{"formula": "V_O defect in amorphous InGaZnO4 with a low density of 4.75 g/cm³", "case": "mean over O sites bonded to 3 In + 1 Zn", "xc": "r2SCAN", "remark": "a learned potential made the glass; not checked against measurements", "energy relative to the average O site, charge +2 [eV]": 0.07}